DFT results

| formula | symmetry | case | method | result |
|---|---|---|---|---|
| CNNb₂ | R3̄m | (101̄0) surface plane, 4.5 Å thick film | PBEsol | surface energy γ 3.0 J/m2 |
| Cu₂InO₄Sc | P3̄m1 | Cu-site Zn, with 25% zinc | PBE | calculated E_gap (HOMO-LUMO) 0.000 eV |